Relaxed structures from a DFT study of a neutral Pb atom on Ge's site in clean Ge(001)-2×1, strained by −3.0% in its plane

They can include metastable forms and reference structures, such as a clean host or a free molecule. Learned potentials proposed many of the starting structures, and made any amorphous part.

A slab (Ge111H16Pb), relaxed in r2SCAN+rVV10 with the first 32 atoms held:
128
Lattice="10.975 0 0 0 10.975 0 0 0 32.5" pbc="T T F"
H 3.304 0.56 6
H 8.791 0.56 6
H 4.928 2.184 6
H 10.415 2.184 6
H 0.56 3.304 6
H 6.047 3.304 6
H 2.184 4.928 6
H 7.671 4.928 6
H 3.304 6.047 6
H 8.791 6.047 6
H 4.928 7.671 6
H 10.415 7.671 6
H 0.56 8.791 6
H 6.047 8.791 6
H 2.184 10.415 6
H 7.671 10.415 6
Ge 4.116 1.372 7.026
Ge 9.603 1.372 7.026
Ge 1.372 4.116 7.026
Ge 6.859 4.116 7.026
Ge 4.116 6.859 7.026
Ge 9.603 6.859 7.026
Ge 1.372 9.603 7.026
Ge 6.859 9.603 7.026
Ge 0 0 8.47
Ge 5.487 0 8.47
Ge 2.744 2.744 8.47
Ge 8.231 2.744 8.47
Ge 0 5.487 8.47
Ge 5.487 5.487 8.47
Ge 2.744 8.231 8.47
Ge 8.231 8.231 8.47
Ge 1.371 1.371 9.905
Ge 6.858 1.376 9.909
Ge 4.119 4.114 9.909
Ge 9.599 4.117 9.903
Ge 1.373 6.861 9.912
Ge 6.86 6.855 9.903
Ge 4.114 9.603 9.905
Ge 9.604 9.603 9.911
Ge 2.743 0 11.347
Ge 8.234 0.009 11.35
Ge 10.965 2.741 11.338
Ge 2.753 5.49 11.35
Ge 8.234 5.491 11.348
Ge 5.484 8.222 11.338
Ge 5.486 2.741 11.36
Ge 0.001 8.232 11.359
Ge 4.109 1.364 12.8
Ge 9.608 1.376 12.801
Ge 1.366 4.112 12.766
Ge 6.865 4.12 12.794
Ge 4.122 6.862 12.802
Ge 9.601 6.858 12.801
Ge 1.378 9.608 12.801
Ge 6.854 9.598 12.766
Ge 2.713 2.74 14.221
Ge 8.234 2.751 14.244
Ge 0.013 5.477 14.224
Ge 5.504 5.494 14.246
Ge 2.75 8.235 14.248
Ge 8.226 8.253 14.223
Ge 5.476 10.938 14.224
Ge 0.013 0.011 14.25
Ge 6.854 1.338 15.638
Ge 4.086 4.118 15.638
Ge 1.377 1.375 15.719
Ge 9.633 4.11 15.684
Ge 1.367 6.86 15.675
Ge 6.868 6.895 15.684
Ge 4.113 9.595 15.72
Ge 9.606 9.61 15.676
Ge 5.388 2.647 17.014
Ge 8.23 0.008 17.114
Ge 2.745 5.489 17.109
Ge 8.33 5.581 17.076
Ge 0.011 8.248 17.123
Ge 0 2.743 17.177
Ge 5.491 8.227 17.177
Ge 2.733 10.96 17.182
Ge 9.609 1.323 18.601
Ge 4.12 1.363 18.603
Ge 1.398 4.139 18.584
Pb 6.839 4.092 18.625
Ge 4.072 6.854 18.595
Ge 9.655 6.898 18.604
Ge 1.349 9.586 18.607
Ge 6.885 9.627 18.585
Ge 2.756 2.767 20.036
Ge 2.715 8.219 20.044
Ge 8.241 8.25 20.036
Ge 5.556 0.042 20.052
Ge 0.066 5.526 20.052
Ge 10.929 10.912 20.068
Ge 8.328 2.615 20.178
Ge 5.316 5.538 20.184
Ge 1.334 1.388 21.406
Ge 6.815 6.907 21.442
Ge 4.128 9.623 21.395
Ge 9.661 4.139 21.454
Ge 6.892 1.34 21.641
Ge 4.045 4.079 21.639
Ge 1.403 6.871 21.596
Ge 9.575 9.564 21.597
Ge 2.738 0.021 22.79
Ge 8.213 5.508 22.807
Ge 0.021 2.76 22.919
Ge 5.47 8.286 22.899
Ge 5.491 2.731 23.069
Ge 2.722 5.48 23.126
Ge 0.003 8.215 23.068
Ge 8.236 10.929 23.127
Ge 4.13 1.229 24.421
Ge 6.886 4.211 24.402
Ge 9.615 6.719 24.435
Ge 1.406 9.706 24.39
Ge 9.804 1.237 24.497
Ge 4.31 6.746 24.487
Ge 6.701 9.669 24.542
Ge 1.219 4.198 24.558
Ge 2.041 2.061 25.289
Ge 8.977 3.363 25.262
Ge 7.514 7.529 25.292
Ge 3.498 8.872 25.271
Ge 0.461 0.286 26.123
Ge 10.524 5.128 26.146
Ge 5.926 5.771 26.116
Ge 5.061 10.64 26.152

A slab (Ge111H16Pb), relaxed in r2SCAN+rVV10 with the first 32 atoms held:
128
Lattice="10.975 0 0 0 10.975 0 0 0 32.5" pbc="T T F"
H 3.304 0.56 6
H 8.791 0.56 6
H 4.928 2.184 6
H 10.415 2.184 6
H 0.56 3.304 6
H 6.047 3.304 6
H 2.184 4.928 6
H 7.671 4.928 6
H 3.304 6.047 6
H 8.791 6.047 6
H 4.928 7.671 6
H 10.415 7.671 6
H 0.56 8.791 6
H 6.047 8.791 6
H 2.184 10.415 6
H 7.671 10.415 6
Ge 4.116 1.372 7.026
Ge 9.603 1.372 7.026
Ge 1.372 4.116 7.026
Ge 6.859 4.116 7.026
Ge 4.116 6.859 7.026
Ge 9.603 6.859 7.026
Ge 1.372 9.603 7.026
Ge 6.859 9.603 7.026
Ge 0 0 8.47
Ge 5.487 0 8.47
Ge 2.744 2.744 8.47
Ge 8.231 2.744 8.47
Ge 0 5.487 8.47
Ge 5.487 5.487 8.47
Ge 2.744 8.231 8.47
Ge 8.231 8.231 8.47
Ge 1.373 1.373 9.912
Ge 6.865 1.353 9.904
Ge 4.116 4.117 9.915
Ge 9.621 4.11 9.898
Ge 1.353 6.864 9.904
Ge 6.859 6.859 9.909
Ge 4.11 9.622 9.898
Ge 9.602 9.602 9.918
Ge 5.486 2.713 11.338
Ge 2.713 5.486 11.338
Ge 8.262 5.489 11.327
Ge 5.489 8.263 11.327
Ge 2.74 0.003 11.362
Ge 0.003 2.741 11.362
Ge 10.971 8.234 11.373
Ge 8.234 10.972 11.374
Ge 6.959 4.025 12.709
Ge 4.025 6.959 12.708
Ge 4.111 1.368 12.817
Ge 9.624 1.361 12.818
Ge 1.369 4.112 12.818
Ge 9.596 6.853 12.818
Ge 1.36 9.623 12.818
Ge 6.854 9.596 12.819
Ge 0.004 0.004 14.272
Ge 2.707 2.706 14.271
Ge 8.267 2.732 14.261
Pb 5.494 5.494 14.281
Ge 10.97 5.484 14.263
Ge 8.244 8.243 14.273
Ge 2.732 8.267 14.261
Ge 5.483 10.971 14.263
Ge 1.356 1.353 15.743
Ge 6.859 1.379 15.69
Ge 9.608 4.122 15.735
Ge 1.376 6.862 15.69
Ge 4.125 9.606 15.734
Ge 9.611 9.613 15.7
Ge 4.007 4.009 15.814
Ge 6.96 6.957 15.862
Ge 8.224 0.003 17.137
Ge 0.004 8.231 17.138
Ge 5.489 2.709 17.176
Ge 10.974 2.746 17.198
Ge 2.701 5.489 17.175
Ge 8.275 5.486 17.24
Ge 5.488 8.27 17.239
Ge 2.75 10.972 17.199
Ge 4.142 1.368 18.647
Ge 9.576 1.353 18.612
Ge 1.368 4.136 18.65
Ge 6.842 4.093 18.623
Ge 4.094 6.836 18.617
Ge 9.658 6.883 18.648
Ge 1.359 9.576 18.616
Ge 6.883 9.652 18.651
Ge 5.506 0.019 20.107
Ge 8.181 2.689 20.076
Ge 2.798 2.794 20.074
Ge 0.02 5.506 20.106
Ge 5.47 5.472 20.063
Ge 2.696 8.174 20.075
Ge 8.29 8.286 20.076
Ge 10.957 10.957 20.051
Ge 1.374 1.396 21.413
Ge 9.566 4.108 21.435
Ge 6.866 6.888 21.418
Ge 4.088 9.584 21.435
Ge 6.845 1.354 21.627
Ge 4.148 4.136 21.609
Ge 1.367 6.832 21.627
Ge 9.638 9.627 21.607
Ge 2.72 0.005 22.845
Ge 10.97 2.757 22.849
Ge 8.204 5.495 22.857
Ge 5.482 8.239 22.861
Ge 5.494 2.746 23.097
Ge 2.762 5.481 23.099
Ge 0.009 8.229 23.09
Ge 8.245 10.971 23.092
Ge 3.981 1.392 24.448
Ge 9.582 1.506 24.462
Ge 1.447 3.949 24.468
Ge 7.014 4.055 24.483
Ge 9.473 6.883 24.452
Ge 4.097 6.988 24.473
Ge 6.939 9.439 24.472
Ge 1.529 9.54 24.472
Ge 0.715 0.677 25.283
Ge 10.31 4.776 25.271
Ge 6.205 6.167 25.298
Ge 4.821 10.26 25.267
Ge 2.396 2.344 26.131
Ge 8.636 3.108 26.129
Ge 7.89 7.838 26.137
Ge 3.143 8.597 26.129

A slab (Ge111H16Pb), relaxed in r2SCAN+rVV10 with the first 32 atoms held:
128
Lattice="10.975 0 0 0 10.975 0 0 0 32.5" pbc="T T F"
H 3.304 0.56 6
H 8.791 0.56 6
H 4.928 2.184 6
H 10.415 2.184 6
H 0.56 3.304 6
H 6.047 3.304 6
H 2.184 4.928 6
H 7.671 4.928 6
H 3.304 6.047 6
H 8.791 6.047 6
H 4.928 7.671 6
H 10.415 7.671 6
H 0.56 8.791 6
H 6.047 8.791 6
H 2.184 10.415 6
H 7.671 10.415 6
Ge 4.116 1.372 7.026
Ge 9.603 1.372 7.026
Ge 1.372 4.116 7.026
Ge 6.859 4.116 7.026
Ge 4.116 6.859 7.026
Ge 9.603 6.859 7.026
Ge 1.372 9.603 7.026
Ge 6.859 9.603 7.026
Ge 0 0 8.47
Ge 5.487 0 8.47
Ge 2.744 2.744 8.47
Ge 8.231 2.744 8.47
Ge 0 5.487 8.47
Ge 5.487 5.487 8.47
Ge 2.744 8.231 8.47
Ge 8.231 8.231 8.47
Ge 1.372 1.373 9.912
Ge 6.865 1.353 9.904
Ge 4.116 4.116 9.915
Ge 9.621 4.111 9.898
Ge 1.354 6.865 9.904
Ge 6.858 6.859 9.909
Ge 4.11 9.622 9.898
Ge 9.602 9.602 9.918
Ge 5.486 2.713 11.338
Ge 2.712 5.485 11.338
Ge 8.263 5.49 11.326
Ge 5.488 8.262 11.327
Ge 2.741 0.004 11.362
Ge 0.001 2.74 11.362
Ge 10.972 8.234 11.374
Ge 8.234 10.971 11.374
Ge 6.959 4.026 12.707
Ge 4.025 6.957 12.71
Ge 4.112 1.368 12.818
Ge 9.624 1.359 12.819
Ge 1.367 4.111 12.817
Ge 9.597 6.853 12.819
Ge 1.361 9.624 12.817
Ge 6.852 9.596 12.818
Ge 0.013 0.012 14.274
Ge 2.714 2.715 14.269
Ge 8.259 2.725 14.26
Pb 5.506 5.504 14.284
Ge 10.964 5.475 14.266
Ge 2.724 8.26 14.26
Ge 8.251 8.252 14.272
Ge 5.477 10.963 14.266
Ge 1.367 1.362 15.744
Ge 6.851 1.373 15.691
Ge 9.6 4.111 15.735
Ge 1.367 6.856 15.69
Ge 4.116 9.595 15.735
Ge 9.617 9.622 15.7
Ge 4.014 4.02 15.811
Ge 6.974 6.968 15.865
Ge 8.228 0.01 17.138
Ge 10.971 8.227 17.138
Ge 0.001 2.746 17.199
Ge 5.48 2.705 17.176
Ge 2.706 5.495 17.175
Ge 8.275 5.483 17.241
Ge 5.49 8.271 17.241
Ge 2.751 10.969 17.2
Ge 9.586 1.35 18.619
Ge 1.367 4.144 18.646
Ge 6.833 4.092 18.616
Ge 4.103 6.833 18.624
Ge 1.35 9.576 18.611
Ge 6.882 9.66 18.647
Ge 4.144 1.358 18.654
Ge 9.66 6.872 18.654
Ge 5.547 0.051 20.124
Ge 8.212 2.728 20.062
Ge 2.759 2.761 20.061
Ge 5.439 5.429 20.078
Ge 0.061 5.537 20.123
Ge 2.727 8.213 20.062
Ge 8.251 8.252 20.061
Ge 10.927 10.917 20.069
Ge 1.334 1.374 21.417
Ge 9.586 4.149 21.435
Ge 6.825 6.864 21.417
Ge 4.109 9.626 21.435
Ge 6.901 1.403 21.629
Ge 4.099 4.079 21.611
Ge 1.423 6.881 21.629
Ge 9.589 9.57 21.608
Ge 2.728 0.033 22.852
Ge 10.938 2.75 22.852
Ge 8.21 5.523 22.86
Ge 5.453 8.23 22.859
Ge 5.501 2.744 23.101
Ge 2.765 5.473 23.1
Ge 0.016 8.227 23.092
Ge 8.248 10.962 23.093
Ge 1.249 4.116 24.445
Ge 6.738 9.605 24.445
Ge 4.204 1.2 24.473
Ge 9.778 1.28 24.485
Ge 6.851 4.246 24.467
Ge 9.695 6.69 24.474
Ge 4.294 6.763 24.495
Ge 1.367 9.73 24.456
Ge 2.09 2.014 25.278
Ge 8.962 3.4 25.275
Ge 7.58 7.504 25.281
Ge 3.474 8.885 25.275
Ge 0.421 0.341 26.14
Ge 10.639 5.071 26.125
Ge 5.149 10.557 26.124
Ge 5.913 5.833 26.156
